DFT results

At the transition-state theory on optB88-vdW//r²SCAN+rVV10 level, the reaction O-H* + HfCl4 → O-HfCl3* + HCl at a full inhibitor layer of (dimethylamino)dimethyl(octyl)silane (bound by SiMe2(nOct)(NMe2) + H* → SiC10H23* + C2H7N; 2.8 per nm²) on amorphous SiO₂ film surface with an areal OH density of 4.1/nm² (1.45 nm² slab cell, gas phase at 10 Pa) (remark: not checked against measurements; one patch of a glass that a learned potential made; the slab has a lower form; with estimated vibrations) shows a lg(r_net / s⁻¹) per site, competing pathways excluded, T = 150 °C of -19.9, a lg(r_net / s⁻¹) per site, competing pathways excluded, T = 250 °C of -16.3 and a lg(r_net / s⁻¹) per site, competing pathways excluded, T = 350 °C of -13.8.
At the transition-state theory on optB88-vdW//r²SCAN+rVV10 level, the reaction [C9H16N2]* + Ru(tmm)(CO)3 → [C9H16N2]Ru(tmm)(CO)2* + CO (Ru(tmm)(CO)3 = tricarbonyl(trimethylenemethane)ruthenium) at a full inhibitor layer of 1,3-diisopropylimidazol-2-ylidene (bound by IiPr → IiPr*; 1.3 per nm²) on bare copper(111) (1.48 nm² slab cell, gas phase at 10 Pa) (remark: not checked against measurements; from a constrained structure, not a true saddle; with estimated vibrations) shows a log10 of the first-order rate constant for reaction of the adsorbed species, in s⁻¹, at 250 °C of -23.5.
According to transition-state theory on optB88-vdW//r²SCAN+rVV10, the reaction Ru(EtCp)2 → C14H17Ru* + H* (by C-H scission; Ru(EtCp)2 = bis(ethylcyclopentadienyl)ruthenium) on TiC(100) (clean surface) (1.21 nm² slab cell, gas phase at 10 Pa) (remark: r2SCAN+rVV10 missed its lab check on sticking probabilities; crowded by its periodic images; the product can fall back, so it assumes a further step that takes 1 s; with estimated vibrations) has a lg(r_net / s⁻¹) per site, competing pathways excluded, T = 150 °C of -11.2, a lg(r_net / s⁻¹) per site, competing pathways excluded, T = 250 °C of -11.8, a lg(r_net / s⁻¹) per site, competing pathways excluded, T = 350 °C of -12.1 and a lg(r_net / s⁻¹) per site, competing pathways excluded, T = 450 °C of -12.3.
According to transition-state theory on r²SCAN+rVV10, the reaction C4H9S* → C4H8 + S* + H* at a full inhibitor layer of butanethiol (bound by BuSH + OH* → C4H9S* + H2O; 3.8 per nm²) on hydroxylated monoclinic HfO2(-111), with 2.3 terminal OH and 2.3 bridging OH per nm² (1.31 nm² cell) (remark: this method missed its lab check on layers' densities and losses; with estimated vibrations) has a log10(A/s⁻¹) for the forward reaction at 250 °C of 13.2 and a log10(kf/s⁻¹) at 250 °C of -12.2.
At the optB88-vdW//r²SCAN+rVV10 level, MoOCl4 adsorbed on a full inhibitor layer of aniline (bound by aniline → C6H6N* + ½ H2; 2.7 per nm²) on bare tungsten(110) (simulation cell cross-section 1.48 nm²) (remark: not checked against measurements; the inhibitors move aside, over an unknown barrier) shows an adsorption energy of the intact molecule, negative when bound of -3.03 eV.
According to optB88-vdW//r²SCAN+rVV10, the reaction C2H5O* → C2H4O + H* at a full inhibitor layer of ethanol (bound by EtOH → C2H5O* + ½ H2; 5.9 per nm²) on bare Mo(110) (1.54 nm² cell) (remark: r2SCAN+rVV10 missed its lab check on layers' densities and losses) has a greatest barrier out of a local minimum on the reaction path of 0.81 eV and a product desorption energy of 1.53 eV.
At the transition-state theory on r²SCAN+rVV10 level, TiBr4 adsorbed on a full inhibitor layer of aniline (bound by aniline → C6H6N* + ½ H2; 4.5 per nm²), less one molecule per cell, on TiN(100) (clean surface) (1.78 nm² slab cell, gas phase at 10 Pa) (remark: not checked against measurements; with estimated vibrations) shows a log10 of the fractional coverage of physisorbed or chemisorbed intact molecules in equilibrium with the gas at 400 °C, not counting reactions of -8.9.
According to r²SCAN+rVV10, HfCl4 adsorbed on a full inhibitor layer of butyl(dimethylamino)dimethylsilane (bound by SiMe2(nBu)(NMe2) → SiC8H20N* + ½ H2; 1.9 per nm²), less one molecule per cell, on bare ruthenium(0001) (simulation cell cross-section 1.57 nm²) has a d(Cl_ads–Ru_surf), shortest of 2.50 Å, a d(Hf_ads–Ru_surf), shortest of 2.50 Å, a z(Hf, precursor) − z(top heavy atom, undisturbed layer) of -4.6 Å and a sum of the Bader net atomic charges over the adsorbed molecule of -0.54 e.